Calculated properties

formula  space group  method  remark  energy of mixing from Sb2AsPF and Sb2AsNF in the C2/m structure [meV/atom]
monoclinic Sb4As2PNF2  Cm  PET-MAD-S 1.6 (machine-learned potential)  doubtful: the cell and its end members may not have kept one structure  30.75